First-principles data

formula	system	method	result
the second transition state in the aqueous cleavage of the Ti-O bond of Ti(OH)2F-OTi(OH)3 (a cluster model of TiO2) by H2O2 (keeping its O-O bond)	3 further explicit waters, etchant at 1 mol/L, a path on which the metal first binds the new group; at this point: H transfer	ωB97M-V/SMD//B3LYP-D4	Ti–O(leaving group) Wiberg bond index 1.07
TS2 of aqueous H₃PO₄ etching of the Ti-O bond in TiF₃-OSi(OH)₃, a cluster model of a Ti silicate	3 further explicit waters, etchant at 1 mol/L, a path on which the metal first binds the new group; at this point: H transfer	ωB97M-V/SMD//B3LYP-D4	Ti–O(leaving group) Wiberg bond index 0.40; intrinsic atomic orbital (IAO) charge on the Ti center 1.62 e; net atomic charge of the leaving O from IAO population analysis -0.92 e
the third transition state in the aqueous cleavage of the Ti-O bond of Ti(OH)3-OTi(OH)3 (a cluster model of TiO2) by HF2⁻	4 further explicit waters, etchant at 1 mol/L, a path on which the metal first binds the new group; at this point: Ti-O breaks	ωB97M-V/SMD//B3LYP-D4	Ti–O(leaving group) Wiberg bond index 0.06; intrinsic atomic orbital (IAO) charge on the Ti center 1.43 e; net atomic charge of the leaving O from IAO population analysis -0.69 e
first intermediate in the aqueous cleavage of the Ti-O bond of TiF3-OSi(OH)3 (a cluster model of a silicate of Ti) by HF with H3O⁺	3 further explicit waters, etchant at 1 mol/L, its parts already together, a path on which the metal first binds the new group; at this point: with the bond whole and a new group other than water on the metal	ωB97M-V/SMD//B3LYP-D4	Ti–O(leaving group) Wiberg bond index 0.92; intrinsic atomic orbital (IAO) charge on the Ti center 1.63 e; net atomic charge of the leaving O from IAO population analysis -0.86 e
second intermediate in the aqueous cleavage of the Ti-O bond of Ti(OH)3-OTi(OH)3 (a cluster model of TiO2) by two HF	3 further explicit waters, etchant at 1 mol/L, its parts already together, a path on which the metal first binds the new group; at this point: with the bond whole and a new group other than water on the metal	ωB97M-V/SMD//B3LYP-D4	Ti–O(leaving group) Wiberg bond index 1.27
TS2 of aqueous H₃PO₄ etching of the Ti-O bond in Ti(OSiH₃)₂(OH)-OSiH₃, a cluster model of a Ti silicate	3 further explicit waters, etchant at 1 mol/L, a path on which the metal first binds the new group; at this point: H transfer	ωB97M-V/SMD//B3LYP-D4	Ti–O(leaving group) Wiberg bond index 0.44; intrinsic atomic orbital (IAO) charge on the Ti center 1.48 e; net atomic charge of the leaving O from IAO population analysis -0.93 e
second transition state of Ti-O bond rupture in the wet etching of TiO₂ by aqueous HF₂⁻ (cluster model Ti(OH)₃-OTi(OH)₃)	6 further explicit waters, etchant at 1 mol/L, a path on which the metal first binds the new group; at this point: Ti-F forms	ωB97M-V/SMD//B3LYP-D4	Ti–O(leaving group) Wiberg bond index 0.70; intrinsic atomic orbital (IAO) charge on the Ti center 1.43 e; net atomic charge of the leaving O from IAO population analysis -0.74 e; Wiberg bond index of the forming Ti–F bond 0.05